First-principles data

When Sn substituting for Al in Nb4AlC2 in Cmcm (1 in 4) is calculated with OFR2, the electronic density of states near the Fermi level (within about 0.4 eV) is 0.448 states/eV per atom.
We ran PBEsol on Pt$_{2}$SnBi in P-6m2, no. 187 and found that its electronic density of states near the Fermi level (within about 0.4 eV) is 0.428 states/eV per atom.
We ran HSE06 on a Ni-on-Cu substitution in chalcopyrite copper aluminum ditelluride (1 in every 8 substituted) (remark: doubtful) and found that its calculated largest gap near E$_{F}$ is 2.019 eV and its calculated gap between the highest occupied and lowest unoccupied levels is 2.019 eV. In the lab, undoped CuAlTe2 (I-42d) shows a band gap of 2.06 eV.
When MgPd6Ag5 in Cmmm is calculated with PBEsol, the cell volume per atom is 15.5 A^3/atom.
We ran PBEsol on Sn at a substitutional site in face-centered cubic rhodium (1 in every 27 substituted) and found that its electronic density of states near the Fermi level (within about 0.4 eV) is 1.386 states/eV per atom.
We ran PBEsol on LaFeCoB$_{2}$ in I-4m2, no. 119 and found that its enthalpy of formation is -0.47 eV atom⁻¹.
We ran r²SCAN on P substituting for Mg in MgCu2O3 in Pmmn (1 in 8) and found that its energy of substitution is 3.07 eV.
We ran r²SCAN on VFe4Al3 in P4/mmm and found that its electronic density of states near the Fermi level (within about 0.4 eV) is 0.659 states/eV per atom and its highest spin magnetic moment among all atomic sites is 0.999 μB.
We ran MACE-MPA-0 (machine-learned potential) on Hf$_{2}$FeCo$_{4}$Ni$_{2}$ in C2, no. 5 and found that its VRH shear modulus G is 63.55 GPa, its polycrystalline Young's modulus (Hill) is 169.9 GPa, its maximum phonon frequency at Γ (simulation cell) is 308.1 cm⁻¹, its alloy formation enthalpy from the C2/m parent compounds Hf$_{2}$FeCo$_{6}$ and Hf$_{2}$FeNi$_{6}$ is 1.327 meV/atom, its Voigt-Reuss-Hill Poisson ratio ν$_{VRH}$ is 0.337 and its longitudinal sound speed in the polycrystalline material is 4.882 km s⁻¹.
We ran r2SCAN+rVV10 on a Fe-on-Cr substitution in Ta$_{3}$Mo$_{4}$Cr in P4/mmm, no. 123 (1 in every 4 substituted) and found that its electronic density of states near the Fermi level (within about 0.4 eV) is 0.580 states/eV per atom, its spin polarization ratio near the Fermi energy is 4.35 %, its total magnetic moment per cell is 1.906 μB and its highest spin magnetic moment among all atomic sites is 2.523 μB.
When a Ga-on-Sn substitution (site 3 of 3) in SrSn$_{5}$Te$_{6}$ in C2/m, no. 12 (1 in every 15 substituted) is calculated with BEEF-vdW (remark: doubtful: it includes the strain energy of another functional's geometry), the energy of substitution is 0.36 eV.
When a Zn-on-Pd substitution in PdSn$_{5}$ in Fmmm, no. 69 (1 in every 4 substituted) is calculated with r²SCAN (remark: doubtful), the energy of substitution is 1.29 eV.